First-principles data

orthorhombic Hf-Ir-Cu compound HfIrCu [Cmcm, No. 63], (010) biaxial strain, ε = +1.6% | HSE06 | density of states within about 0.2 eV of the Fermi level 0.461 states/eV per atom | energy relative to the unstrained cell 6.642 meV/atom | mean in-plane stress, positive in tension 3.921 GPa
tetragonal Hf-Au-Cu compound Hf3AuCu2 [P4/mmm, No. 123] | HSE06 | density of states within about 0.2 eV of the Fermi level 0.766 states/eV per atom
CaLa2Zn [P4/mmm], -1.6% biaxial strain in the (100) plane | HSE06 (remark: doubtful) | mean Fermi velocity 3.302 10⁵ m/s
rhombohedral HgIn4P4Se [R3m, No. 160] | HISS | computed band gap 1.5 eV
hexagonal Nb-Ir-Co compound NbIrCo [P6_3/mmc, No. 194] | r2SCAN (remark: without LO-TO splitting) | top optical phonon 247 cm⁻¹
LuHfZr2N [P4/mmm] | HSE06 | density of states within about 0.2 eV of the Fermi level 0.726 states/eV per atom
rhombohedral ordered Ga0.5Al0.5P0.25As0.75 [R3m, No. 160] | SevenNet-0 (machine-learned potential) | lowest optical phonon at the zone centre (negative if imaginary) 56.52 cm⁻¹
RbBe3ZnPAs2 [Pmm2] | PBEsol+D3(BJ)+U | volume 17 Å³ per atom
monoclinic In2GaAsPSb [Cm, No. 8] | r2SCAN (remark: without LO-TO splitting) | top optical phonon 339 cm⁻¹
hexagonal ordered NaSe0.5S0.5 [P6_3mc, No. 186] | r2SCAN | hole mass (harmonic mean over directions) 0.839 m_e | highest zone-centre vibration of the computed cell 352.7 cm⁻¹ | energy of mixing from NaSe and NaS in the P63/mmc structure 10.76 meV/atom
orthorhombic GaAl2As3 (gallium aluminum arsenide) [Cmc2_1, No. 36] | r2SCAN | volume 23 Å³ per atom
monoclinic MgCd2ZnS3O [Pm, No. 6] | PBEsol | computed band gap 0.5 eV